Computed values

crystal, symmetry, method, remark, calculated bandgap energy [eV], measured
tetragonal In3Ru, No. 136, GW (G0W0@r2SCAN), -, 0.49, -
rhombohedral PaSc3Rb4Se8, No. 166, r2SCAN+rVV10, -, 0.00, -
orthorhombic ordered CuSe0.25S0.75, No. 31, HSE06, -, 0.00, -
monoclinic BiSm3O3, No. 12, HSE06, 4f levels left out, 0.77, -
monoclinic HoSm2Rb3Te6, No. 12, r2SCAN+rVV10, 4f levels left out, 1.55, -
orthorhombic SnPt5Pd2, No. 55, HSE06, -, 0.00, -
tetragonal CuRb4CsO2Se, No. 123, HSE06, -, 2.27, -
CoTi3Te6, R-3, HSE06, -, 0.00, -
BaAg2ZrF8, P2/m, HSE06, -, 4.42, -
rhombohedral Ac3HoK4S8, No. 166, HSE06, 4f levels left out, 3.47, -
orthorhombic Ir5RuV6, No. 65, r²SCAN, -, 0.00, -
tetragonal C16H40CuN14, No. 87, r2SCAN+rVV10, -, 1.16, -
beta-CsBiS2, P21/c, r2SCAN+rVV10, -, 1.93, "band gap 1.43 eV (β, CsSbS2 type)"
KNi(SeO4)2, P-1, HSE06, -, 2.26, -
SrPt2P2, P4/nmm, HSE06, -, 0.00, -
orthorhombic Mg2KCl5, No. 63, HSE06, -, 6.06, -